{"compound": "sodium copper iron oxide (Na3CuFe2O6)", "space_group": "#166", "method": "r2SCAN+U", "remark": "the magnetic order is undecided", "maximum local magnetic moment [μB]": 4.02, "magnetisation μ0M [T]": 0.00, "energy by which FM order is favored over the best competing order [meV per magnetic atom]": -2}
{"compound": "Th3O4TeSe", "space_group": "I4mm", "method": "r2SCAN meta-GGA", "formation energy from the elements [eV per atom]": -3.42}
{"compound": "scandium phosphide (Sc4P3)", "space_group": "#166", "method": "r2SCAN+rVV10", "density ρ [g/cm³]": 3.22, "energy above the lowest-energy combination of other phases [meV per atom]": 78, "energy of cohesion [eV per atom]": 5.37, "D(EF) [per eV per atom]": 0.31}
{"compound": "Li5Fe2Si2O9", "space_group": "#2", "method": "r2SCAN+U", "maximum local magnetic moment [μB]": 3.64, "magnetisation μ0M [T]": 0.00, "energy by which FM order is favored over the best competing order [meV per magnetic atom]": -49}
{"compound": "Cs3InBr6", "space_group": "P21/c", "method": "DFT (PBE)", "formation energy from the elements [eV per atom]": -1.46}
{"compound": "Tl2PbHfS4", "space_group": "C2/c", "method": "r2SCAN+rVV10", "formation energy from the elements [eV per atom]": -1.06}
{"compound": "Ba2Lu2S5", "space_group": "Cmc21", "method": "r2SCAN+rVV10", "remark": "the crystal is unstable", "energy change ΔE on losing sulfur as a solid [eV per S atom]": 3.11}
{"compound": "LuZrNS", "space_group": "R3m", "method": "DFT (PBE)", "B0 [GPa]": 150}
{"compound": "Cs5AuSn4", "space_group": "P21", "method": "r2SCAN meta-GGA", "cell volume per atom [Å³ per atom]": 47.2}
{"compound": "inverse spinel Cd2SnO4", "space_group": "#74", "method": "G0W0 from r2SCAN (with r2SCAN's spin-orbit coupling added)", "calculated smallest direct gap from G0W0 with spin-orbit coupling [eV]": 2.08, "calculated G0W0+SOC direct–fundamental gap difference [eV]": 0.04}
{"compound": "CdNiTeO6", "space_group": "P-31c", "method": "r2SCAN+U", "magnetic moment [μ_B/atom]": 0.00}
{"compound": "CrCoPt2", "space_group": "P4/mmm", "method": "DFT (PBE)", "calculated band-gap energy [eV]": 0.00}
{"compound": "yttrium iron cobalt boride (YFe3CoB4)", "space_group": "#11", "method": "r2SCAN meta-GGA", "G [GPa]": 101, "Young modulus [GPa]": 258}
{"compound": "AsP", "space_group": "#36", "method": "r2SCAN+rVV10", "calculated energy gap of a single layer in vacuum [eV]": 1.03}
{"compound": "La-Co-Ni compound LaCo3Ni2", "space_group": "#191", "method": "r2SCAN+rVV10", "remark": "the magnetic order is undecided", "magnetic moment [μ_B/atom]": 0.84}
{"compound": "rubidium palladium iodide (RbPd2I4)", "space_group": "#47", "method": "r2SCAN+rVV10", "density ρ [g/cm³]": 4.72, "energy above the lowest-energy combination of other phases [meV per atom]": 149, "energy of cohesion [eV per atom]": 2.73, "D(EF) [per eV per atom]": 0.33}